DFT results

With r2SCAN molecular dynamics, we obtain for one impact of a neutral 25 eV N atom on clean monoclinic HfO2(-111) surface (perpendicular impact, aimed 0.80 Å laterally from an O atom lying 1.2 Å beneath the top and 1.59 Å from a Hf atom 1.2 Å beneath the top, 0 K slab) (remark: not checked against measurements; one trajectory, not a mean) a relaxed depth of the N that stays below the host's highest atom, negative above it of 0.2 Å, a count of broken slab bonds among the remaining atoms after relaxation of 1 and a count of newly formed bonds among the remaining slab atoms after relaxation of 0.00.